First-principles data

According to r2SCANh, InGa2AlSb2As2 (space group Amm2) (remark: doubtful: it includes the strain energy of another functional's geometry) has an energy relative to the composition-weighted average of InGa$_2$AlSb$_4$ and InGa$_2$AlAs$_4$ in their Amm2 forms of 36.08 meV/atom.